FeSn3Y (Cmmm, orthorhombic) | r²SCAN | average Bader volume per Y atom 18.2 Å3 | average Bader volume per Fe atom 16.5 Å3 | average Bader volume per Sn atom 28.6 Å3
As2MnO7Zn (P2_1/c, monoclinic) | r²SCAN+U | cell volume per atom 12.2 Å³/atom
Zr2Zn3Ga3 (Pmmm) | r²SCAN | L* value 78 | redness (a*) -3 | colour coordinate b* -3 | C*ab 4
Ge2HfRh3 (P6_3/mmc, hexagonal) | r²SCAN | ε″ (interband, 3 eV) 17 | ε″ (interband, 5 eV) 9.8
GaSe2 (Pm) | r²SCAN+rVV10 | average Bader volume per Ga atom 13.6 Å3 | average Bader volume per Se atom 30.8 Å3
AuGa3Y2 (P3m1, trigonal) | r²SCAN | unscreened intraband plasma energy 2.36 eV | minimum unscreened plasma energy over polarizations 1.44 eV | first (lowest) plasmon energy 13.50 eV | αs (opaque sample) 45 % | luminous transmittance of a 10 nm thick film 15 % | hyperbolic spectral bandwidth Δ(ħω) 0.02 eV
CoLaSn5 (P4/mmm, tetragonal) | r²SCAN | ħω_p 3.67 eV | √⟨v_F²⟩ 5.57 ×10⁵ m/s | λ × ρ0 22.2 ×10⁻¹⁶ Ω m² | smallest principal plasma frequency 2.89 eV | maximum plasma frequency 4.00 eV | resistivity–mean free path product along the best axis 19.2 ×10⁻¹⁶ Ω m²
GaIn2Mg5 (I4/mmm, tetragonal) | r²SCAN | unscreened intraband plasma energy 7.53 eV | minimum unscreened plasma energy over polarizations 6.85 eV | first (lowest) plasmon energy 11.79 eV | Q_LSP (−ε′/ε″) at 633 nm 1.5 | αs (opaque sample) 16 % | luminous transmittance of a 10 nm thick film 15 %
ordered Ba0.5Ca0.5AuSn (P-3m1, trigonal) | r²SCAN | average Bader charge of Ba 1.31 e | average Bader charge of Ca 1.38 e | average Bader charge of Au -1.18 e | average Bader charge of Sn -0.17 e
C2Ga2HfNb3 (P3m1, trigonal) | r²SCAN | DOS at EF 0.35 per eV per atom
Pm6ZnSi2S14 (P3) | r²SCAN shifted to the HSE06 gap | long-wavelength refractive index 2.53 | electronic contribution to the dielectric constant 6.41 | refractive index n (λ = 589 nm) 2.68 | long-wavelength birefringence 0.014 | birefringence at a wavelength of 589 nm 0.020 | Abbe coefficient 14
Ba5Ga5Sb (P-6m2, hexagonal) | r²SCAN | Re εr at 633 nm wavelength 1.1 | imaginary permittivity ε″ at 633 nm 19
F2GeS (Pnna, orthorhombic) | r²SCAN+rVV10 | number of 4s electrons per germanium atom in filled states 0.9 | germanium 4s band centre (filled states only, valence band top at zero) -8.80 eV | number of 4p electrons per germanium atom in filled states 1.1 | germanium 4p band centre (filled states only, valence band top at zero) -4.45 eV | number of 3p electrons per sulfur atom in filled states 4.4 | sulfur 3p band centre (filled states only, valence band top at zero) -1.93 eV
C14H12Br2N8O4Pd (P-1, triclinic) | r²SCAN+rVV10 | number of 2p electrons per nitrogen atom in filled states 3.3 | nitrogen 2p band centre (filled states only, valence band top at zero) -5.79 eV | number of 1s electrons per hydrogen atom in filled states 0.6 | hydrogen 1s band centre (filled states only, valence band top at zero) -6.41 eV | number of 4p electrons per bromine atom in filled states 5.5 | bromine 4p band centre (filled states only, valence band top at zero) -1.49 eV
CaPdSn (Pnma, orthorhombic) | r²SCAN | position of the reflectivity dip 560 nm | reflectivity at the dip wavelength 41 %
La3Ir2PtZn3 (P-62m) | r²SCAN | maximum ρλ over the transport axes 28.4 ×10⁻¹⁶ Ω m²
TaPd2Cu (Pmmn) | r²SCAN | C_abs/V of a small sphere in water (400–700 nm) 10 μm²/μm³ | C_abs/V of a small sphere in water (700–1350 nm) 4.0 μm²/μm³
monoclinic niobium ditelluride (C2/m, monoclinic) | r²SCAN+rVV10 | unscreened intraband plasma energy 2.10 eV | minimum unscreened plasma energy over polarizations 1.21 eV | first (lowest) plasmon energy 19.30 eV | αs (opaque sample) 55 % | luminous transmittance of a 10 nm thick film 35 % | hyperbolic spectral bandwidth Δ(ħω) 0.00 eV
Ce3NbO7 (Cmcm, orthorhombic) | r²SCAN+U | n-type DOS effective mass 4.3 mₑ | effective density of states in the conduction band at 300 K 2.2e+20 per cm³ | spacing of the two lowest conduction bands in the spin channel of the CBM 0.00 eV | mdh* 33 mₑ | valence-band effective DOS at 300 K 4.8e+21 per cm³ | splitting between the top valence band and the next same-spin band 0.00 eV
Cl6LiThTl (P-31c, trigonal) | r²SCAN+rVV10 | closest Li–Cl contact distance 2.58 angstrom | closest Th–Cl contact distance 2.69 angstrom | closest Tl–Cl contact distance 3.15 angstrom
C13H15NO3 (P-1, triclinic) | r²SCAN+rVV10 | C44 7.0 GPa | C55 13.1 GPa | C66 9.6 GPa | C14 -1.1 GPa | C15 -8.4 GPa | C16 4.5 GPa
P7Ru12Zr2 (P-6, hexagonal) | r²SCAN | Zr 4d projected DOS at the Fermi level (states/eV per Zr atom) 0.13 | Ru 4d projected DOS at the Fermi level (states/eV per Ru atom) 0.17 | P 3p projected DOS at the Fermi level (states/eV per P atom) 0.031
CCoNa2O7S (P2_1, monoclinic) | r²SCAN+U | n-type DOS effective mass 23 mₑ | effective density of states in the conduction band at 300 K 2.7e+21 per cm³ | spacing of the two lowest conduction bands in the spin channel of the CBM 0.00 eV | hole effective mass mp* 27 mₑ | mdh* 16 mₑ | valence-band effective DOS at 300 K 1.6e+21 per cm³
CuAsO4 (C2/m) | r²SCAN+rVV10 | compression modulus 52 GPa